Computed values

HSE06 predicts that InGaAs2N4 in P3m1 has a theoretical band gap of 0.00 eV.

SCAN predicts that orthorhombic SnPbZrTiO6 in Imm2, no. 44 (+2.4% (001) biaxial strain, out-of-plane dimension fixed) has a theoretical band gap of 1.91 eV.